DFT results

Within RPBE//rev-vdW-DF2, Ni(CO)4 adsorbed at 5.7 CH3 nm⁻² precoverage on the Ni-terminated δ-Ni2Si(100) surface (axes b<a<c) (1.05 nm² cell) (remark: the same calculation in rev-vdW-DF2 missed its lab check on clean surfaces; the layer rearranges into a higher form than its reference, and a lower one may exist; it may split as it lands; an adsorbed state may be short-lived) is found to have a change in adsorption energy from the clean surface (positive if weaker) of 1.19 eV. L1₂ Al3Sc Σ11 (113)[1-10] symmetric tilt grain boundary with Mo replacing Sc (0.9 solute atoms per nm²) was studied in DFT-PBEsol (remark: not checked against measurements), where its segregation energy from the same sort of site in bulk Al3Sc (negative if bound) (most stable site) equals -0.76 eV. Within DD-RSH-CAM, N at the O position (N_O) in zeta-Nb2O5 (on the 8f site with 2 Nb neighbours at a mean 1.94 Å) (remark: this charge state isn't settled) is found to have a distance from the N atom to its nearest neighbour, O (charge +7) of 1.18 Å, a displacement of the N atom from the lattice site (charge +7) of 2.68 Å, a distance from the N atom to its nearest neighbour, O (charge +5) of 1.18 Å, a displacement of the N atom from the lattice site (charge +5) of 1.80 Å, a distance from the N atom to its nearest neighbour, Nb (charge -1) of 1.76 Å and a displacement of the N atom from the lattice site (charge -1) of 0.05 Å. Within PBEsol on r²SCAN geometries, Sc at the Hf position (Sc_Hf) in hafnium boride HfB2 (P6/mmm, no. 191) (remark: not checked against measurements; may not be converged with the cell's size) is found to have a solution energy (against bulk Sc and bulk Hf) of -0.01 eV. Within DFT-r2SCAN, the 11 O atoms (those within 4 Å of the defect) at an O vacancy (charge +2; the missing O was bonded to 2 Ga and 1 Zn; nearest metals Ga at 2.0 Å, Ga at 2.4 Å, Zn at 2.7 Å, Ga at 3.5 Å and Ga at 3.7 Å) in a-GaZnO (Ga:Zn = 1:1) (remark: not checked against measurements; a learned potential made the glass; without the cell's charged background, about 0.2 eV higher per unit of positive charge) is found to have a mean initial-state O 1s binding-energy shift (relative to the same atoms without the defect) of 0.10 eV. Within PBEsol (partly with r²SCAN force constants) + T-matrix and Boltzmann transport, Ce on In's site in ZnInGaO4 (R3m) (ordered model, charge +1, no free-carrier scattering, averaged over directions) (remark: the same calculation in r2SCAN missed its lab check on dopants that give free carriers; the defect's scattering is probably a little low; the real, disordered material conducts heat much less well) is found to have a lattice thermal conductivity at 300 K (1e17 defects/cm³) of 22.7 W/(m K), a lattice thermal conductivity at 300 K (1e18 defects/cm³) of 22.7 W/(m K), a lattice thermal conductivity at 300 K (1e19 defects/cm³) of 22.5 W/(m K), a lattice thermal conductivity at 300 K (1e20 defects/cm³) of 21.1 W/(m K) and a lattice thermal conductivity at 300 K (1e21 defects/cm³) of 15.2 W/(m K). the gas-phase abstraction NbH3Cp2 + O → NbH2Cp2 + OH was studied in r²SCAN-D4//ωB97X-D3(BJ) (remark: the same calculation in ωB97M-V missed its lab check on transition metals' reaction enthalpies), where its reaction enthalpy at 298 K equals -181.7 kJ/mol. Within harmonic transition-state theory on RPBE//rev-vdW-DF2, the reaction Ir(EtCp)(cod)* → Ir(cyclo[CH2CH2CHCHCH2CHCHCH])(EtCp)* + H* on Ir(100) (cod: 1,5-cyclooctadiene) (remark: the reactant is unbound in this method, so this means little) is found to have a log10 of the forward rate constant in s⁻¹ (200 °C) of 6.3, a log10 of the forward rate constant in s⁻¹ (300 °C) of 7.4 and a log10 of the forward rate constant in s⁻¹ (400 °C) of 8.2. Within DFT-r2SCAN, a Ge vacancy near the interface of pseudomorphic Ge on Si(001) (3.6 Å into the Ge from interface 1, at a site bonded to 4 Ge, Fermi level at the VBM of Ge, against Ge) (remark: one site in one model; not checked against measurements) is found to have a formation energy (charge 0) of 1.70 eV, a formation energy (charge -1) of 1.57 eV and a formation energy (charge -2) of 1.64 eV. The band of the Mo-F stretch of F bonded to Al and Mo (the 2nd highest in wavenumber of 3 such; one mode per cell) at the reacting site after the step MoF6 → MoF5* + F* on uncovered (111) face of aluminum (1.1 nm² cell) was studied in rev-vdW-DF2 (remark: not checked against measurements; the product may have lower forms), where its infrared intensity (per cell, field normal to the surface) equals 0.8 km/mol. Within DFT-r2SCAN, Ni segregated to the (21-31) twin boundary of hcp Ru (one solute atom per 0.93 nm²) (remark: this method missed its lab check) is found to have a segregation energy from a substitutional site in bulk Ru (negative if bound) (most stable site) of -0.58 eV. the aqueous conversion of [Mn(C3H3O4)(H2O)4]⁺ (octahedral, sextet, ligand bound by 2 carboxyl O, protonated at carboxyl O) to [Mn(C3H3O4)(H2O)5]⁺ (octahedral, sextet, ligand bound by 1 carboxyl O, protonated at carboxyl O) (balanced by liquid water; ligand, in any protonation state: malonate) was studied in ωB97M-V/SMD//B3LYP-D4 with no outer waters (remark: not checked against measurements), where its standard Gibbs energy change at 25 °C equals 2.5 kJ/mol.